Calculations on La$_3$Co [Pnma] with r2SCAN+rVV10 yield a DOS near E$_F$ (about ±0.4 eV) of 1.036 states/eV per atom.
With PBEsol+DMFT, we obtain for zinc incorporated on the iron sublattice (ZnFe) (site 2 of 2) in Fe$_4$Ir$_7$Ni [P$\bar{3}$m1] (x_Zn = 25%) a max. long-lived d moment (PM state) of 1.638 Bohr magnetons and a maximum equal-time d-shell moment of 2.327 Bohr magnetons.
Calculations on the (010) surface plane of ZrPdSn [Pnma] (4.5 Å slab) with vdW-DF3-opt2 yield a DOS near E$_F$ (about ±0.2 eV) of 0.822 states/eV per atom.
Calculations on the (11$\bar{2}$0) surface plane of FeCo$_3$ [R$\bar{3}$m] (3.7 Å slab) with DFT-PBEsol yield a mean nearest-neighbour distance of 2.315 Å, a film thickness (nucleus to nucleus) of 2.400 Å and a min. internuclear distance of 2.223 Å.
Calculations on Co$_2$NiTe$_6$ [P$\bar{3}$1m] with r2SCAN+rVV10 yield a lattice constant a of 6.569 Å, a c lattice constant of 5.445 Å, a crystal density of 7.688 g/cm^3, a mean nearest-neighbour distance of 2.538 Å and a mean interlayer distance of 5.445 Å.
Calculations on NbVAl$_2$ [P4/mmm] with DFT-r2SCAN yield a DOS near E$_F$ (about ±0.4 eV) of 0.606 states/eV per atom.
With DFT-PBEsol, we obtain for the (010) surface plane of AlNbO$_4$ [P2$_1$2$_1$2] (4.9 Å slab) an ionization energy of 6.58 eV.
Calculations on Hf$_3$Ti$_2$NbCoSb$_2$ [Amm2] with DFT-r2SCAN yield a crystal density of 9.950 g/cm^3, a mean nearest-neighbour distance of 2.720 Å, a lattice constant a of 3.445 Å, a unit-cell parameter b of 13.13 Å, a c lattice constant of 7.578 Å and an average distance from Ti to its 13 nearest neighbors of 3.114 Å.
With DFT-r2SCAN, we obtain for Fe$_3$Pt$_2$Ni$_7$ [P4/mmm] a DOS near E$_F$ (about ±0.4 eV) of 0.610 states/eV per atom, a DOS spin polarization near E$_F$ of -59.22 % and a largest local magnetic moment (spin contribution) of 3.347 Bohr magnetons.
With DFT-r2SCAN, we obtain for the (110) surface of VNi [P4/nmm] (10.4 Å film) a DOS near E$_F$ (about ±0.2 eV) of 0.968 states/eV per atom.
Calculations on Fe4PdPt4 [I4/mmm] with DFT-r2SCAN yield a DOS near E$_F$ (about ±0.4 eV) of 0.781 states/eV per atom, a DOS spin polarization near E$_F$ of -57.26 %, a largest local magnetic moment (spin contribution) of 3.327 Bohr magnetons and a mixing energy relative to Fe$_4$Pd$_5$ and Fe$_4$Pt$_5$ in the I4/mmm structure of -3.080 meV atom⁻¹.
With r2SCAN+SOC, we obtain for ordered Mg$_2$Sc$_3$Hf$_{0.5}$Zr$_{0.5}$ [I4/mmm] a computed electronic band gap of 0.00 eV.
Calculations on the (010) surface plane of ZrO$_2$ [C2/m] (10.4 Å slab) with DFT (LDA) yield an ionization energy of 6.03 eV.
With LDA+U, we obtain for the (100) surface plane of KMnF$_3$ [P2$_1$/m] (8.8 Å slab) (remark: not the ground state) a largest local magnetic moment (spin contribution) of 4.657 Bohr magnetons.
With HSE12s, we obtain for the (100) surface plane of Mg$_2$C$_3$ [Pnnm] (7.9 Å slab) a computed E$_g$^dir of 1.661 eV.
Calculations on Cs$_4$Sn$_3$PbBr$_{12}$ [I4/m] with mBEEF yield an average electron effective mass of 0.20 m_e.
With r2SCAN+rVV10, we obtain for the (100) surface plane of BaCaSi [Pnma] (16.9 Å slab) an ionization energy of 3.76 eV.
Calculations on a neutral hafnium vacancy (VHf) (site 1 of 4) in a sheet of ordered Hf$_{0.8}$Ti$_{0.2}$S$_{0.2}$Se$_{1.8}$ (30-atom supercell) with DFT (LDA) (remark: doubtful) yield a workfunction of 5.96 eV.
Calculations on the (11$\bar{2}$0) surface plane of Sc$_4$InC$_2$S [P$\bar{6}$m2] (8.4 Å slab) with DFT-HSE06 yield a workfunction of 3.28 eV.
Calculations on iridium incorporated on the tin sublattice (IrSn) in kesterite-type Cu$_2$ZnSnS$_4$ (1 out of 4) with DFT-r2SCAN (remark: doubtful) yield a net spin magnetisation per cell of 1 Bohr magnetons and a largest local magnetic moment (spin contribution) of 0.490 Bohr magnetons.
Calculations on the (010) surface plane of KBr$_2$ [C2/m] (7.4 Å slab) with PET-OMat-S (machine-learned potential) yield a surface formation energy of 0.11 J/m2.
Calculations on the (010) surface of Nb3Pd [Cmmm] (6.6 Å film) with HSE12s (remark: doubtful: it includes the strain energy of another functional's geometry) yield a surface formation energy of 2.36 J/m2.
With HSEsol, we obtain for the (11$\bar{2}$0) surface plane of CdInSbSe [R3m] (11.2 Å slab) an E$_{vac}$ − E$_{CBM}$ of 3.98 eV.
With DFT-PBEsol, we obtain for Pt substituting for Ir (site 2 of 2) in RuIr3 [I4/mmm] (1 in 24) (remark: doubtful) an energy of substitution of 0.27 eV.